DFT results

Formula & Symmetry & Functional & Remark & Electron effective mass [m0] \\
\hline
SrMg$_{2}$PbTe$_{4}$ & P2/m, no. 10 & WC & doubtful & 0.20 \\